Calculated properties

According to DFT (PBEsol), Dy<sub>5</sub>S<sub>8</sub>Zr (Immm, #71) has a bulk modulus of 75 GPa. According to DFT (r2SCAN), CeCo₆Ni₆B₆ (R3̄m) has a bulk modulus of 209 GPa.